| Crystal | Symmetry | Functional | Largest magnetic moment from the spin density integrated over an atomic sphere [μ_B] |
|---|---|---|---|
| Cr6YS8 | R-3 | DFT (r2SCAN) | 2.85 |
| Pu3NpK4O12 | C2/m | r²SCAN+U | 3.45 |